Calculated properties

Crystal	Case	Method	Remark	Result
gaseous AlCp	name: (cyclopentadienyl)aluminium	PBE0-D3(BJ)//ωB97X-D3(BJ)	not checked against measurements	VIE 7.89 eV; AIE 7.48 eV
amorphous mixed oxide of indium, gallium and zinc in the atomic proportions 2:1:1	Ga atom (bonded to 4 O; 3.02 Å from the defect) at interstitial H (charge +1; as a hydroxyl; nearest metals Zn at 2.6 Å, In at 2.6 Å, In at 2.6 Å, Zn at 3.0 Å and Ga at 3.0 Å)	LAK on r²SCAN geometries	such values missed their lab check; a learned potential made the glass	⁷¹Ga quadrupolar coupling constant C_Q -19.6 MHz
H-terminated Al0.25Ga0.75N(0001) apart from the reaction site	reaction Mg(C5H5)2(g) + NH2* → NH(MgC5H5)* + C5H6(g) (exchange with a surface group; the two bonds swap partners) at a surface Ga atom, θ_H = 0.75 ML, neighbouring Ga site occupied by H, cell area 1.04 nm²	r²SCAN+rVV10	one random arrangement of the alloy; the surface rearranged as it relaxed	length of the newly formed Mg-N bond in the product 2.02 Å
polar Pca2₁ phase of Hf0.5Zr0.5O2 with 6.25 cat.% Ba and 12.5 cat.% Ta	zero stress, single Hf13Zr13Ta4Ba2O64 SQS, single domain, axis 1 ∥ long axis, axis 3 ∥ P (fluorite reference)	DFT (LDA)	not checked against measurements	elastic tensor component C11 361 GPa; elastic tensor component C22 353 GPa; elastic tensor component C33 339 GPa; elastic tensor component C23 126 GPa; elastic tensor component C13 118 GPa; elastic tensor component C12 152 GPa